1. amorphous HfO2 with 6.7 × 10¹⁴ F atoms/cm², reaction HfCl4 → HfCl3* + Cl*, surface cell area 1.19 nm²: HSE06-D3(BJ)//r2SCAN+rVV10 (remark: not checked against measurements; one patch of a glass that a learned potential made; the slab has a lower form) ΔEr for forming the adsorbed products from the non-interacting reactants -2.06 eV
2. amorphous MoO3 with 4.1 OH per nm² (a model of molybdenum's native oxide), reaction O-H* + Hf(NMe2)4 → O-Hf(NMe2)3* + HNMe2 (Hf(NMe2)4 = tetrakis(dimethylamido)hafnium) at a full inhibitor layer of bis(dimethylamino)dimethylsilane (bound by SiMe2(NMe2)2 + H* → SiC4H12N* + C2H7N; 2.0 per nm²), less one molecule per cell,, 1.46 nm² cell: rev-vdW-DF2//r2SCAN+rVV10 (remark: not checked against measurements; its electronic state is in doubt; one patch of a glass that a learned potential made) ΔEr for forming the adsorbed products from the non-interacting reactants -2.70 eV, net reaction energy with reactants and products at infinite separation -1.72 eV